First-principles data

compound; case; functional; bond order (Wiberg) of the B–O linkage to the departing fragment; central B atomic charge (IAO) [e]; IAO-derived partial atomic charge on the O being displaced [e]; WBI of the newly formed B–F bond
the first intermediate in the aqueous cleavage of the B-O bond of B(OH)2-OSi(OH)3 (a cluster model of borosilicate glass) by HF with H3PO4; "3 further explicit waters, etchant at 1 mol/L, its parts already together, associative path; at this point: adduct"; ωB97M-V/SMD//B3LYP-D4; 0.77; 0.94; -0.89; 0.69